Relaxed structures from a DFT study of a neutral Se atom on Ge's site in clean Ge(111)-2×2 with adatoms

They can include metastable forms and reference structures, such as a clean host or a free molecule. Learned potentials proposed many of the starting structures, and made any amorphous part.

A slab (Ge122H12Se), relaxed in r2SCAN+rVV10 with the first 36 atoms held:
135
Lattice="13.8573 0 0 6.9286 12.0007 0 0 0 30" pbc="T T F"
H 4.619 0 6
H 11.548 0 6
H 1.155 2 6
H 8.083 2 6
H 4.619 4 6
H 11.548 4 6
H 8.083 6 6
H 15.012 6 6
H 4.619 8.001 6
H 11.548 8.001 6
H 8.083 10.001 6
H 15.012 10.001 6
Ge 4.619 0 7.54
Ge 11.548 0 7.54
Ge 1.155 2 7.54
Ge 8.083 2 7.54
Ge 4.619 4 7.54
Ge 11.548 4 7.54
Ge 8.083 6 7.54
Ge 15.012 6 7.54
Ge 4.619 8.001 7.54
Ge 11.548 8.001 7.54
Ge 8.083 10.001 7.54
Ge 15.012 10.001 7.54
Ge 0 0 8.357
Ge 6.929 0 8.357
Ge 3.464 2 8.357
Ge 10.393 2 8.357
Ge 6.929 4 8.357
Ge 13.857 4 8.357
Ge 3.464 6 8.357
Ge 10.393 6 8.357
Ge 6.929 8.001 8.357
Ge 13.857 8.001 8.357
Ge 10.393 10.001 8.357
Ge 17.322 10.001 8.357
Ge 0.005 0.007 10.792
Ge 3.445 2.001 10.788
Ge 10.393 2.001 10.805
Ge 6.931 4.009 10.792
Ge 13.862 3.995 10.792
Ge 3.464 6.001 10.808
Ge 10.384 6.003 10.792
Ge 6.938 7.985 10.788
Ge 13.866 8.017 10.788
Ge 10.393 10.001 10.808
Ge 17.313 9.999 10.792
Ge 13.859 11.994 10.792
Ge 5.761 2 11.547
Ge 12.709 6.012 11.547
Ge 5.78 9.989 11.547
Ge 2.308 0 11.635
Ge 12.706 2 11.627
Ge 2.308 4 11.635
Ge 9.237 4.003 11.626
Ge 5.775 5.999 11.636
Ge 9.239 7.999 11.636
Ge 16.168 8.001 11.635
Ge 12.703 10.002 11.635
Ge 16.165 11.997 11.627
Ge 5.755 2 13.965
Ge 12.712 6.017 13.965
Ge 5.783 9.984 13.966
Ge 2.305 0.006 14.097
Ge 12.71 2 14.082
Ge 2.305 3.994 14.098
Ge 9.235 4.007 14.081
Ge 5.782 6 14.098
Ge 9.235 7.993 14.098
Ge 16.164 8.007 14.097
Ge 12.711 10.001 14.098
Ge 16.163 11.994 14.082
Ge 8.023 1.999 14.82
Ge 11.579 4.052 14.82
Ge 18.507 11.947 14.822
Ge 4.637 0.029 14.87
Ge 4.637 3.969 14.87
Ge 14.978 5.999 14.87
Ge 4.637 8.03 14.87
Ge 11.566 7.969 14.87
Ge 8.049 10 14.87
Ge 15.009 1.999 14.951
Ge 8.086 5.996 14.951
Ge 15.015 10.003 14.951
Ge 4.672 0.076 17.331
Ge 7.99 2.001 17.253
Ge 4.672 3.924 17.331
Ge 11.594 4.081 17.253
Ge 14.92 5.993 17.332
Ge 11.587 7.916 17.331
Ge 18.515 8.084 17.332
Ge 7.991 10.009 17.332
Ge 18.523 11.92 17.255
Ge 1.155 2 17.43
Ge 8.083 6 17.43
Ge 15.012 10 17.43
Ge 10.394 1.999 17.567
Ge 3.465 5.998 17.756
Ge 10.394 9.999 17.756
Ge 6.953 0.006 18.284
Ge 13.84 0.017 18.286
Ge 3.459 1.999 18.285
Ge 6.953 3.993 18.284
Ge 13.84 3.982 18.284
Ge 10.388 5.976 18.285
Ge 6.932 7.995 18.285
Ge 13.861 8.004 18.285
Ge 17.316 10.024 18.286
Ge 10.388 2.007 19.892
Ge 17.317 6.01 20.152
Ge 10.387 10.009 20.152
Ge 6.85 0.163 20.804
Ge 3.623 2.005 20.788
Ge 6.848 3.839 20.805
Ge 13.756 4.15 20.804
Ge 10.573 5.99 20.805
Ge 13.774 7.865 20.788
Ge 6.849 8.138 20.788
Ge 17.501 10.019 20.807
Ge 20.681 11.855 20.807
Ge 9.358 0.21 21.184
Ge 12.461 2.002 21.182
Ge 9.356 3.795 21.189
Ge 16.21 4.094 21.319
Ge 5.673 5.992 21.319
Ge 16.221 7.924 21.322
Ge 9.296 8.084 21.319
Ge 12.6 10.01 21.319
Ge 9.278 11.915 21.322
Ge 5.756 1.999 22.061
Ge 12.712 6.015 22.061
Ge 5.783 9.984 22.061
Ge 3.464 6.001 22.748
Ge 10.393 10.002 22.748
Se 10.391 2.004 22.91

A slab (Ge122H12Se), relaxed in r2SCAN+rVV10 with the first 36 atoms held:
135
Lattice="13.8573 0 0 6.9286 12.0007 0 0 0 30" pbc="T T F"
H 4.619 0 6
H 11.548 0 6
H 1.155 2 6
H 8.083 2 6
H 4.619 4 6
H 11.548 4 6
H 8.083 6 6
H 15.012 6 6
H 4.619 8.001 6
H 11.548 8.001 6
H 8.083 10.001 6
H 15.012 10.001 6
Ge 4.619 0 7.54
Ge 11.548 0 7.54
Ge 1.155 2 7.54
Ge 8.083 2 7.54
Ge 4.619 4 7.54
Ge 11.548 4 7.54
Ge 8.083 6 7.54
Ge 15.012 6 7.54
Ge 4.619 8.001 7.54
Ge 11.548 8.001 7.54
Ge 8.083 10.001 7.54
Ge 15.012 10.001 7.54
Ge 0 0 8.357
Ge 6.929 0 8.357
Ge 3.464 2 8.357
Ge 10.393 2 8.357
Ge 6.929 4 8.357
Ge 13.857 4 8.357
Ge 3.464 6 8.357
Ge 10.393 6 8.357
Ge 6.929 8.001 8.357
Ge 13.857 8.001 8.357
Ge 10.393 10.001 8.357
Ge 17.322 10.001 8.357
Ge 0.006 0.011 10.793
Ge 3.461 2.002 10.793
Ge 10.394 1.998 10.805
Ge 6.937 4.007 10.791
Ge 13.858 3.991 10.79
Ge 10.383 5.996 10.791
Ge 17.319 6.002 10.802
Ge 6.927 8.003 10.794
Ge 13.857 8.005 10.793
Ge 10.393 10.004 10.802
Ge 17.309 10.001 10.793
Ge 13.865 11.996 10.79
Ge 2.313 0.005 11.629
Ge 5.78 2 11.57
Ge 12.705 1.999 11.631
Ge 9.241 3.996 11.633
Ge 16.162 3.999 11.62
Ge 5.776 5.999 11.613
Ge 12.699 5.995 11.569
Ge 9.238 7.998 11.613
Ge 16.161 8 11.629
Ge 12.706 10.004 11.62
Ge 19.625 10.012 11.574
Ge 16.167 11.999 11.631
Ge 5.792 2.001 13.999
Ge 12.693 5.985 13.998
Ge 19.616 10.027 14.006
Ge 2.314 0.014 14.088
Ge 12.712 2 14.089
Ge 9.24 3.997 14.092
Ge 16.156 3.993 14.074
Ge 5.781 6.001 14.063
Ge 9.234 7.995 14.063
Ge 16.153 8.003 14.088
Ge 12.714 10.007 14.074
Ge 16.162 11.993 14.089
Ge 4.628 3.974 14.831
Ge 4.635 8.025 14.83
Ge 11.566 7.98 14.831
Ge 8.054 9.999 14.83
Ge 4.647 0.031 14.866
Ge 11.548 0 14.901
Ge 1.158 2.003 14.944
Ge 8.067 1.992 14.888
Ge 11.563 4.011 14.888
Ge 8.083 6 14.909
Ge 14.972 5.992 14.866
Ge 15.008 10 14.944
Ge 4.687 0.079 17.327
Ge 8.026 1.979 17.345
Ge 4.641 3.926 17.28
Ge 11.594 4.039 17.345
Ge 14.91 5.981 17.327
Ge 11.601 7.945 17.28
Ge 4.664 8.072 17.274
Ge 7.999 9.998 17.274
Ge 1.159 2 17.419
Ge 8.076 6.013 17.372
Ge 15.009 9.997 17.419
Ge 18.494 11.97 17.362
Ge 17.315 6.004 17.718
Ge 10.393 10.008 17.718
Ge 10.378 2.026 17.986
Ge 6.919 4.009 18.175
Ge 10.39 6.013 18.175
Ge 6.93 7.998 18.23
Ge 17.322 9.984 18.227
Ge 6.943 11.992 18.227
Ge 3.465 2 18.271
Ge 13.861 3.972 18.321
Ge 13.857 8 18.272
Ge 13.88 11.984 18.321
Ge 17.268 6.016 20.113
Ge 10.406 10.055 20.114
Ge 10.377 2.027 20.405
Ge 6.733 3.912 20.637
Ge 10.566 6.126 20.636
Ge 6.827 8.177 20.725
Ge 17.485 10.009 20.691
Ge 20.697 11.863 20.692
Ge 6.917 0.121 20.837
Ge 3.662 2.036 20.78
Ge 13.758 4.071 20.837
Ge 13.727 7.847 20.78
Se 9.185 4.092 21.348
Ge 16.218 4.108 21.31
Ge 5.628 6.053 21.267
Ge 16.192 7.929 21.275
Ge 9.266 8.153 21.267
Ge 12.583 10.01 21.31
Ge 9.287 11.943 21.275
Ge 9.34 0.01 21.553
Ge 12.643 1.917 21.552
Ge 5.843 2.034 22.024
Ge 12.638 5.957 22.024
Ge 19.618 10.023 21.975
Ge 17.32 6.033 22.719
Ge 10.365 10.018 22.719
Ge 10.602 1.639 23.114

A slab (Ge122H12Se), relaxed in r2SCAN+rVV10 with the first 36 atoms held:
135
Lattice="13.8573 0 0 6.9286 12.0007 0 0 0 30" pbc="T T F"
H 4.619 0 6
H 11.548 0 6
H 1.155 2 6
H 8.083 2 6
H 4.619 4 6
H 11.548 4 6
H 8.083 6 6
H 15.012 6 6
H 4.619 8.001 6
H 11.548 8.001 6
H 8.083 10.001 6
H 15.012 10.001 6
Ge 4.619 0 7.54
Ge 11.548 0 7.54
Ge 1.155 2 7.54
Ge 8.083 2 7.54
Ge 4.619 4 7.54
Ge 11.548 4 7.54
Ge 8.083 6 7.54
Ge 15.012 6 7.54
Ge 4.619 8.001 7.54
Ge 11.548 8.001 7.54
Ge 8.083 10.001 7.54
Ge 15.012 10.001 7.54
Ge 0 0 8.357
Ge 6.929 0 8.357
Ge 3.464 2 8.357
Ge 10.393 2 8.357
Ge 6.929 4 8.357
Ge 13.857 4 8.357
Ge 3.464 6 8.357
Ge 10.393 6 8.357
Ge 6.929 8.001 8.357
Ge 13.857 8.001 8.357
Ge 10.393 10.001 8.357
Ge 17.322 10.001 8.357
Ge 13.859 0.009 10.792
Ge 3.452 2.001 10.79
Ge 10.393 2.001 10.804
Ge 6.934 4.01 10.792
Ge 13.859 3.993 10.792
Ge 3.464 6.001 10.805
Ge 10.384 6.002 10.792
Ge 6.934 7.994 10.79
Ge 13.863 8.009 10.79
Ge 10.392 10.001 10.805
Ge 17.313 10.001 10.792
Ge 13.863 11.993 10.792
Ge 2.307 0.001 11.627
Ge 5.77 2 11.554
Ge 12.703 2 11.632
Ge 9.24 4.002 11.628
Ge 16.164 4 11.627
Ge 5.776 6.002 11.626
Ge 12.704 6.004 11.562
Ge 9.238 7.999 11.63
Ge 16.167 8.002 11.629
Ge 5.776 9.998 11.562
Ge 12.705 9.999 11.626
Ge 16.168 11.998 11.628
Ge 5.777 1.999 13.976
Ge 12.7 5.998 13.987
Ge 19.63 10.004 13.987
Ge 2.301 0.006 14.085
Ge 12.703 2 14.089
Ge 9.242 4.006 14.083
Ge 16.158 3.995 14.086
Ge 5.783 6.007 14.084
Ge 9.234 7.996 14.09
Ge 16.162 8.006 14.089
Ge 12.711 9.994 14.084
Ge 16.171 11.995 14.084
Ge 4.636 0.024 14.839
Ge 8.049 1.999 14.841
Ge 4.636 3.974 14.839
Ge 15.007 2 14.938
Ge 11.57 4.034 14.869
Ge 8.086 5.997 14.936
Ge 14.977 6.001 14.866
Ge 11.563 7.969 14.865
Ge 18.492 8.031 14.863
Ge 8.049 10 14.865
Ge 15.014 10.002 14.937
Ge 18.498 11.966 14.87
Ge 4.664 0.053 17.292
Ge 8.05 2 17.278
Ge 4.664 3.945 17.292
Ge 11.58 4.051 17.313
Ge 14.914 5.99 17.326
Ge 11.583 7.912 17.326
Ge 18.512 8.091 17.324
Ge 7.988 10.011 17.326
Ge 18.509 11.949 17.314
Ge 14.981 2 17.414
Ge 8.098 6.011 17.411
Ge 15.026 9.989 17.412
Ge 17.316 6.01 17.74
Ge 10.387 9.988 17.748
Ge 10.406 1.999 17.842
Ge 6.945 0.005 18.206
Ge 3.457 1.998 18.179
Ge 6.946 3.992 18.206
Ge 13.848 0.008 18.298
Ge 13.848 3.991 18.298
Ge 10.39 5.981 18.292
Ge 6.93 7.991 18.267
Ge 13.858 8.009 18.271
Ge 17.318 10.019 18.292
Ge 17.288 6.026 20.14
Ge 10.364 9.987 20.149
Ge 10.395 2.004 20.2
Ge 3.445 2.003 20.671
Ge 7.01 4.012 20.704
Ge 13.942 11.99 20.704
Ge 13.715 4.069 20.804
Ge 10.509 5.932 20.799
Ge 13.76 7.858 20.776
Ge 6.838 8.146 20.772
Ge 17.438 10.075 20.799
Ge 20.643 11.933 20.804
Ge 16.182 4.145 21.345
Ge 5.625 6.011 21.327
Ge 16.212 7.943 21.289
Ge 9.287 8.061 21.293
Ge 12.556 9.991 21.339
Ge 9.251 11.859 21.355
Ge 9.384 0.205 21.546
Ge 12.481 1.999 21.53
Ge 9.381 3.797 21.546
Se 5.776 1.999 21.569
Ge 12.686 5.987 22.018
Ge 19.617 10.01 22.015
Ge 17.308 6.026 22.77
Ge 10.378 9.975 22.781
Ge 10.415 2.001 23.285

A slab (Ge122H12Se), relaxed in r2SCAN+rVV10 with the first 36 atoms held:
135
Lattice="13.8573 0 0 6.9286 12.0007 0 0 0 30" pbc="T T F"
H 4.619 0 6
H 11.548 0 6
H 1.155 2 6
H 8.083 2 6
H 4.619 4 6
H 11.548 4 6
H 8.083 6 6
H 15.012 6 6
H 4.619 8.001 6
H 11.548 8.001 6
H 8.083 10.001 6
H 15.012 10.001 6
Ge 4.619 0 7.54
Ge 11.548 0 7.54
Ge 1.155 2 7.54
Ge 8.083 2 7.54
Ge 4.619 4 7.54
Ge 11.548 4 7.54
Ge 8.083 6 7.54
Ge 15.012 6 7.54
Ge 4.619 8.001 7.54
Ge 11.548 8.001 7.54
Ge 8.083 10.001 7.54
Ge 15.012 10.001 7.54
Ge 0 0 8.357
Ge 6.929 0 8.357
Ge 3.464 2 8.357
Ge 10.393 2 8.357
Ge 6.929 4 8.357
Ge 13.857 4 8.357
Ge 3.464 6 8.357
Ge 10.393 6 8.357
Ge 6.929 8.001 8.357
Ge 13.857 8.001 8.357
Ge 10.393 10.001 8.357
Ge 17.322 10.001 8.357
Ge 0.005 0.008 10.792
Ge 3.454 2.001 10.791
Ge 10.393 2.001 10.803
Ge 6.932 4.01 10.792
Ge 13.863 3.994 10.792
Ge 3.464 6.001 10.805
Ge 10.383 6.002 10.792
Ge 6.933 7.993 10.791
Ge 13.862 8.01 10.791
Ge 10.393 10.001 10.805
Ge 17.312 10 10.792
Ge 13.86 11.993 10.792
Ge 2.31 0.001 11.629
Ge 5.772 2 11.559
Ge 12.705 2 11.625
Ge 2.31 3.999 11.63
Ge 9.237 4.002 11.625
Ge 5.775 6.001 11.63
Ge 12.703 6.002 11.559
Ge 9.237 8 11.63
Ge 16.166 8.001 11.629
Ge 5.775 9.999 11.559
Ge 12.703 10 11.63
Ge 16.165 11.999 11.625
Ge 5.771 2 13.983
Ge 12.704 6.002 13.983
Ge 5.775 9.998 13.983
Ge 2.308 0.007 14.088
Ge 12.713 2 14.081
Ge 2.309 3.994 14.089
Ge 9.233 4.009 14.08
Ge 5.78 6.003 14.089
Ge 9.233 7.996 14.089
Ge 16.162 8.005 14.088
Ge 12.709 9.998 14.089
Ge 16.162 11.992 14.081
Ge 8.046 1.999 14.846
Ge 11.567 4.032 14.846
Ge 18.495 11.968 14.846
Ge 4.639 0.027 14.864
Ge 1.157 1.999 14.94
Ge 4.639 3.972 14.864
Ge 8.083 6.001 14.94
Ge 14.979 5.997 14.864
Ge 11.562 7.969 14.864
Ge 18.491 8.031 14.863
Ge 8.05 10.003 14.863
Ge 15.012 9.998 14.94
Ge 4.669 0.076 17.322
Ge 7.986 2 17.29
Ge 4.669 3.923 17.322
Ge 11.596 4.085 17.29
Ge 14.921 5.996 17.321
Ge 11.589 7.919 17.322
Ge 18.518 8.083 17.321
Ge 7.992 10.006 17.321
Ge 18.524 11.918 17.29
Ge 1.162 2 17.413
Ge 8.08 6.006 17.413
Ge 15.009 9.995 17.413
Ge 10.393 2 17.67
Ge 3.465 6 17.744
Ge 10.393 9.999 17.744
Ge 13.86 0.017 18.274
Ge 3.46 1.999 18.279
Ge 6.943 4.01 18.275
Ge 13.861 3.982 18.275
Ge 10.377 5.993 18.275
Ge 6.931 7.996 18.277
Ge 13.86 8.003 18.279
Ge 17.306 10.007 18.275
Ge 13.872 11.989 18.275
Se 10.39 2.005 20.081
Ge 17.317 6.006 20.139
Ge 10.39 10.009 20.139
Ge 6.88 0.154 20.771
Ge 3.631 2.004 20.782
Ge 6.878 3.849 20.771
Ge 13.748 4.119 20.77
Ge 10.55 5.969 20.77
Ge 13.77 7.858 20.781
Ge 6.845 8.145 20.779
Ge 17.479 10.04 20.77
Ge 20.673 11.884 20.77
Ge 16.206 4.09 21.301
Ge 5.677 5.991 21.299
Ge 16.221 7.927 21.302
Ge 9.295 8.08 21.299
Ge 12.605 10.011 21.301
Ge 9.275 11.917 21.302
Ge 9.33 0.159 21.519
Ge 12.519 2 21.52
Ge 9.327 3.846 21.521
Ge 5.784 1.999 22.016
Ge 12.698 5.991 22.016
Ge 19.627 10.007 22.016
Ge 3.464 6.003 22.736
Ge 10.391 10.001 22.736
Ge 10.391 2.003 23.201

A slab (Ge122H12Se), relaxed in r2SCAN+rVV10 with the first 36 atoms held:
135
Lattice="13.8573 0 0 6.9286 12.0007 0 0 0 30" pbc="T T F"
H 4.619 0 6
H 11.548 0 6
H 1.155 2 6
H 8.083 2 6
H 4.619 4 6
H 11.548 4 6
H 8.083 6 6
H 15.012 6 6
H 4.619 8.001 6
H 11.548 8.001 6
H 8.083 10.001 6
H 15.012 10.001 6
Ge 4.619 0 7.54
Ge 11.548 0 7.54
Ge 1.155 2 7.54
Ge 8.083 2 7.54
Ge 4.619 4 7.54
Ge 11.548 4 7.54
Ge 8.083 6 7.54
Ge 15.012 6 7.54
Ge 4.619 8.001 7.54
Ge 11.548 8.001 7.54
Ge 8.083 10.001 7.54
Ge 15.012 10.001 7.54
Ge 0 0 8.357
Ge 6.929 0 8.357
Ge 3.464 2 8.357
Ge 10.393 2 8.357
Ge 6.929 4 8.357
Ge 13.857 4 8.357
Ge 3.464 6 8.357
Ge 10.393 6 8.357
Ge 6.929 8.001 8.357
Ge 13.857 8.001 8.357
Ge 10.393 10.001 8.357
Ge 17.322 10.001 8.357
Ge 0.006 0.008 10.791
Ge 3.457 2.001 10.793
Ge 10.392 1.999 10.804
Ge 6.932 4.01 10.791
Ge 13.861 3.993 10.791
Ge 3.464 6.001 10.804
Ge 10.382 6.001 10.791
Ge 6.931 7.996 10.793
Ge 13.864 8.014 10.789
Ge 10.393 10.002 10.804
Ge 17.311 10.001 10.792
Ge 13.861 11.993 10.792
Ge 2.31 0.002 11.63
Ge 5.777 2 11.566
Ge 12.704 1.998 11.625
Ge 2.309 3.999 11.627
Ge 9.236 4 11.625
Ge 5.775 6.001 11.63
Ge 12.705 6.006 11.55
Ge 9.237 8 11.627
Ge 16.167 8.001 11.629
Ge 12.703 10.001 11.629
Ge 19.629 10.003 11.565
Ge 16.165 11.998 11.629
Ge 5.78 1.999 13.992
Ge 12.71 6.015 13.971
Ge 19.627 10.006 13.992
Ge 2.31 0.009 14.088
Ge 12.711 2 14.081
Ge 2.306 3.993 14.084
Ge 9.233 4.007 14.081
Ge 5.781 6.006 14.088
Ge 9.233 7.994 14.084
Ge 16.162 8.007 14.086
Ge 12.71 10.001 14.087
Ge 16.158 11.986 14.085
Ge 11.573 4.043 14.821
Ge 4.64 0.027 14.867
Ge 1.155 2 14.941
Ge 8.059 1.995 14.867
Ge 4.637 3.972 14.855
Ge 8.085 6 14.94
Ge 14.981 5.999 14.86
Ge 11.563 7.973 14.86
Ge 18.49 8.032 14.866
Ge 8.051 10.002 14.855
Ge 15.008 9.993 14.949
Ge 18.485 11.977 14.867
Ge 4.679 0.068 17.322
Ge 7.965 1.973 17.327
Ge 4.657 3.918 17.308
Ge 11.59 4.074 17.263
Ge 14.917 5.994 17.318
Ge 11.59 7.915 17.317
Ge 18.504 8.087 17.322
Ge 7.993 9.993 17.309
Ge 18.511 11.885 17.328
Ge 1.162 2.001 17.415
Ge 8.08 6.008 17.414
Ge 15.007 9.993 17.418
Ge 10.374 1.967 17.662
Ge 3.461 5.997 17.732
Ge 10.394 9.995 17.733
Ge 0.008 0.006 18.255
Ge 3.463 1.989 18.273
Ge 6.93 4.01 18.253
Ge 13.855 3.982 18.276
Ge 10.379 5.989 18.274
Ge 6.92 7.994 18.272
Ge 13.857 8 18.284
Ge 17.29 9.987 18.322
Ge 13.861 11.967 18.321
Se 10.709 2.557 19.993
Ge 3.481 5.981 20.125
Ge 10.35 10.017 20.126
Ge 6.816 3.828 20.74
Ge 6.825 11.823 20.742
Ge 6.95 0.085 20.825
Ge 3.652 1.992 20.773
Ge 13.837 4.194 20.788
Ge 10.57 6.085 20.785
Ge 13.773 7.868 20.793
Ge 6.823 8.157 20.772
Ge 17.382 10.066 20.827
Ge 2.408 4.084 21.313
Ge 5.679 5.994 21.294
Ge 16.239 7.892 21.275
Ge 9.26 8.129 21.309
Ge 12.563 10.012 21.275
Ge 9.273 11.923 21.299
Ge 12.708 2.025 21.46
Ge 9.251 4.026 21.458
Ge 5.8 1.947 22.012
Ge 12.709 6.012 22.048
Ge 19.572 9.995 22.013
Ge 15.862 11.477 22.239
Ge 10.24 1.751 22.319
Ge 3.48 6.002 22.721
Ge 10.383 10.015 22.722

A slab (Ge122H12Se), relaxed in r2SCAN+rVV10 with the first 36 atoms held:
135
Lattice="13.8573 0 0 6.9286 12.0007 0 0 0 30" pbc="T T F"
H 4.619 0 6
H 11.548 0 6
H 1.155 2 6
H 8.083 2 6
H 4.619 4 6
H 11.548 4 6
H 8.083 6 6
H 15.012 6 6
H 4.619 8.001 6
H 11.548 8.001 6
H 8.083 10.001 6
H 15.012 10.001 6
Ge 4.619 0 7.54
Ge 11.548 0 7.54
Ge 1.155 2 7.54
Ge 8.083 2 7.54
Ge 4.619 4 7.54
Ge 11.548 4 7.54
Ge 8.083 6 7.54
Ge 15.012 6 7.54
Ge 4.619 8.001 7.54
Ge 11.548 8.001 7.54
Ge 8.083 10.001 7.54
Ge 15.012 10.001 7.54
Ge 0 0 8.357
Ge 6.929 0 8.357
Ge 3.464 2 8.357
Ge 10.393 2 8.357
Ge 6.929 4 8.357
Ge 13.857 4 8.357
Ge 3.464 6 8.357
Ge 10.393 6 8.357
Ge 6.929 8.001 8.357
Ge 13.857 8.001 8.357
Ge 10.393 10.001 8.357
Ge 17.322 10.001 8.357
Ge 0.002 0.005 10.793
Ge 3.452 2.002 10.791
Ge 10.395 2 10.804
Ge 6.93 4.012 10.791
Ge 13.863 3.992 10.793
Ge 10.391 6.003 10.793
Ge 17.318 5.999 10.804
Ge 6.929 7.991 10.79
Ge 13.864 8.011 10.793
Ge 10.392 10.004 10.804
Ge 17.314 9.995 10.789
Ge 13.86 11.999 10.793
Ge 2.306 0.002 11.628
Ge 5.769 2.006 11.565
Ge 12.706 1.998 11.63
Ge 2.308 3.998 11.632
Ge 9.237 4.004 11.617
Ge 5.77 6.001 11.632
Ge 12.712 6.001 11.572
Ge 9.233 8 11.616
Ge 16.167 7.999 11.632
Ge 5.773 9.996 11.568
Ge 12.705 10.005 11.626
Ge 16.171 11.993 11.614
Ge 5.763 2.015 13.993
Ge 12.728 6.003 14.001
Ge 5.773 9.987 13.996
Ge 2.298 0.008 14.086
Ge 12.716 1.994 14.09
Ge 9.237 4.013 14.07
Ge 16.16 3.994 14.09
Ge 5.77 6.004 14.091
Ge 9.231 8 14.067
Ge 16.165 8.005 14.09
Ge 12.712 10.01 14.083
Ge 16.175 11.98 14.064
Ge 8.061 1.988 14.805
Ge 11.566 4.028 14.839
Ge 11.558 7.976 14.828
Ge 4.629 0.036 14.854
Ge 4.624 3.982 14.886
Ge 8.08 6.006 14.92
Ge 15.004 5.999 14.898
Ge 18.486 8.024 14.888
Ge 8.051 9.999 14.866
Ge 15.016 10 14.936
Ge 18.499 11.963 14.861
Ge 1.158 1.999 14.956
Ge 8.027 1.936 17.246
Ge 4.641 0.09 17.308
Ge 4.596 3.958 17.347
Ge 11.593 4.075 17.287
Ge 11.583 7.934 17.27
Ge 18.507 8.065 17.344
Ge 7.99 9.994 17.325
Ge 18.527 11.903 17.321
Ge 15.008 2.002 17.435
Ge 14.958 5.999 17.357
Ge 8.094 6.053 17.392
Ge 15.02 9.991 17.406
Ge 10.41 1.989 17.709
Ge 10.389 9.999 17.73
Ge 6.961 3.978 18.038
Ge 17.324 6.033 17.969
Ge 10.392 6.003 18.23
Ge 13.835 8.007 18.223
Ge 13.845 11.977 18.231
Ge 0.009 0.004 18.295
Ge 3.447 2.005 18.317
Ge 13.848 3.997 18.265
Ge 6.916 8.009 18.316
Ge 17.311 9.995 18.306
Ge 10.516 1.948 20.101
Ge 10.374 10.078 20.123
Ge 3.658 6.006 20.366
Se 7.061 3.935 20.541
Ge 6.857 0.155 20.717
Ge 13.784 4.179 20.745
Ge 10.579 6.114 20.718
Ge 13.747 7.893 20.691
Ge 3.598 2.094 20.821
Ge 6.799 8.085 20.814
Ge 17.458 9.952 20.82
Ge 6.869 11.847 20.81
Ge 9.3 0.082 21.251
Ge 12.654 2.014 21.302
Ge 9.503 3.894 21.26
Ge 9.258 8.16 21.275
Ge 12.59 10.026 21.256
Ge 9.32 11.948 21.34
Ge 16.174 4.169 21.403
Ge 16.123 7.911 21.413
Ge 5.73 5.983 21.826
Ge 5.865 2.098 21.931
Ge 12.709 6.035 21.996
Ge 5.775 9.986 22.044
Ge 10.387 1.941 22.724
Ge 10.425 9.996 22.727
Ge 17.01 6.115 22.957
